Calculated properties

r2SCAN gives tetragonal AgZr4Hf (P4/mmm, tetragonal) a DOS within ~0.2 eV of EF of 1.058 states/eV per atom. optB88-vdW gives an O substitutional on S (O_S) (3-fold site) in monoclinic SnGe4S2Te3 (Cm, monoclinic) (1-in-6 replacement) (remark: doubtful: the cells may differ in a second way, such as a distortion that only some of them made, so their differences needn't come from the stated change) a calculated largest eigenvalue gap in the neighborhood of the Fermi level of 0.824 eV and a calculated electronic gap between occupied and empty levels of 0.824 eV. r2SCAN+rVV10 predicts that rhombohedral Mn2MgF6 (R-3, rhombohedral) has an E_form of -3.1 eV per atom. PBEsol predicts that monoclinic CoNbHfSi2 (C2/m, monoclinic) has an E_form of -0.8 eV per atom. HSE06 predicts that As substituting for S (site 2 of 7) in Pb4Sn3S7 (Cm) (1 in 21) has a calculated largest eigenvalue gap in the neighborhood of the Fermi level of 0.261 eV and a calculated electronic gap between occupied and empty levels of 0.000 eV. GAM predicts that a neutral O vacancy (V_O) (3-fold site) in orthorhombic AlLiSi2O6 (C222, orthorhombic) (40 atoms per supercell, pure elements as reference) (remark: doubtful: it includes the strain energy of another functional's geometry) has a formation energy E_f of 5.6 eV. r2SCAN gives a neutral Pt vacancy (V_Pt) in rhombohedral Pt3RhSb8 (R-3, rhombohedral) (24 atoms per supercell, pure elements as reference) a formation energy E_f of 3.6 eV. HSE06 predicts that the (11-20) surface of trigonal HgCdMg2Se4 (P3m1, trigonal) (10.7-Å-thick slab) has an average nearest-neighbor distance ⟨dNN⟩ of 2.565 angstrom, a geometric slab thickness excluding atomic radii of 9.096 angstrom and a smallest interatomic separation of 2.478 angstrom. PBEsol gives trigonal Cu2NaKTe2 (P-3m1, trigonal) an electron effective mass m* of 0.09 m0. PBEsol gives a neutral Ni vacancy (site 4 of 4) in Fe2Ni9Zn (P4/mmm) (48-atom cell, from the pure elements) a formation energy E_f of 1.7 eV. HSE06 predicts that tetragonal Al8Fe4Np (I4/mmm, tetragonal) has a DOS within ~0.4 eV of EF of 0.346 states/eV per atom, a spin polarisation near the Fermi level of -19.26 % and a largest atomic spin magnetic moment of 3.524 μ_B. PBEsol gives the (100) surface of tetragonal In2ZnLaMg (I-4m2, tetragonal) (6.7-Å-thick slab) a DOS within ~0.2 eV of EF of 0.695 states/eV per atom. HSE06 gives the (100) surface of orthorhombic Mg5Sb (Cmmm, orthorhombic) (11.1-Å-thick slab) a vacuum work function of 3.7 eV. SCAN+rVV10 predicts that a (001) film of SrGe (about 10 Å thick, with Ba for the outermost Sr) has a vacuum work function of 2.6 eV. PBEsol predicts that tetragonal InCdZnCuS4 (I-4, tetragonal) has an E_form of -0.6 eV per atom. HISS gives tetragonal CoSc2Mg (P4/mmm, tetragonal) a net spin moment of 0.3 μB/atom. LDA predicts that a two-dimensional structure of monoclinic Ge4SSe2Te (Pm, monoclinic) (3 monolayers) has a calculated Eg of 0.9 eV. r2SCAN predicts that orthorhombic Ga3PtSc2YGe2 (Amm2, orthorhombic) has a DOS within ~0.4 eV of EF of 0.422 states/eV per atom. HISS predicts that a neutral S-on-Cd antisite (site 4 of 5) in Cd5S3Te2 (Cm) (30-atom cell) has a calculated largest eigenvalue gap in the neighborhood of the Fermi level of 1.872 eV and a calculated electronic gap between occupied and empty levels of 1.872 eV. As measured, CdS0.6Te0.4 (alloy) has an optical gap of 1.54 eV (film, direct allowed transition, Tauc plot). PBEsol predicts that the (110) surface of monoclinic Ga2Ba3 (C2/c, monoclinic) (18.4-Å-thick slab) has a surface energy per unit area of 0.4 J m-2. r2SCAN predicts that the (110) surface of LaY3Ag2 (P4/mmm) (7.6 Å film) has a vacuum work function of 3.1 eV. PBEsol gives a W substitutional on Nb (W_Nb) in rhombohedral NbSc2LiO6 (R3, rhombohedral) (1-in-4 replacement) a calculated largest eigenvalue gap in the neighborhood of the Fermi level of 3.280 eV and a calculated electronic gap between occupied and empty levels of 0.194 eV. r2SCAN predicts that Sc2IrCrO8 (Cmmm) has a DOS within ~0.4 eV of EF of 0.291 states/eV per atom, a spin polarisation near the Fermi level of 60.15 % and a largest atomic spin magnetic moment of 1.386 μ_B. PBEsol predicts that the (11-20) surface of rhombohedral ZrBaP2 (R-3m, rhombohedral) (3.9-Å-thick slab) has a surface energy per unit area of 0.7 J m-2.